Computed values

Mg3TiRh4 (P4/mmm) | DFT (LDA) (remark: doubtful: it includes the strain energy of another functional's geometry) | ΔEf: -0.63 eV per atom
Ta4V (I4/m) | v2-sregTM | density of electronic states g(E) within roughly 0.2 eV on either side of the Fermi level: 1.449 states/eV per atom